Simulation summary

1. InGaZnO4 in a low-density amorphous state at 5.53 g/cm³, In atom (bonded to 5 O at 2.01 to 2.35 Å), defect-free, quenched sample 2: HSE06 on r²SCAN geometries (remark: such values missed their lab check, which had only other elements; a learned potential made the glass) ¹¹⁵In NMR quadrupolar coupling parameter C_Q -392 MHz